r2SCAN predicts that hydrogen at the (10-13)[1-210] symmetric tilt grain boundary in hcp ruthenium (lowest-energy interstitial site, one solute atom per 0.67 nm²) (remark: this method missed its lab check) has an E_seg vs. interstitial solute in bulk Ru (E_seg < 0: segregation favored) of -0.24 eV.